Calculated properties

Compound; Space group; Method; B0 [GPa]
nickel gallium oxide NiGaO3; #2; r²SCAN+U; 210
sodium erbium fluoride NaErF4; #141; DFT (r2SCAN); 82
Ta-W compound Ta13W3; #221; DFT (r2SCAN); 222
Mn-Fe-Al compound MnFe3Al4; #139; DFT (r2SCAN); 118